DFT results

formula, space group, system, method, remark, result
BiIn3S6, P21/m, -, PET-OMAD-S (machine-learned potential), -, atomic volume 22.9 Å^3/atom
In2Ga3PSb4 (11-20), R3m, film thickness 8.7 Å, rev-vdW-DF2, doubtful: it includes the strain energy of another functional's geometry, surface energy γ 0.40 J/m^2